First-principles data

r²SCAN+rVV10 gives O3 Sb1 Tl1 [C2/m] a ρ of 6.76 g/cm³, a ΔE vs. competing phases of 13 meV per atom and an atomisation energy per atom of 4.15 eV per atom.